We ran PBEsol on Ag8Al2P in C2/m and found that its cell volume per atom is 17.1 Å³/atom.

We ran PBEsol on CsBe4As3 in P4/mmm (-3% uniaxial strain along [001]) and found that its calculated energy band gap is 0.52 eV.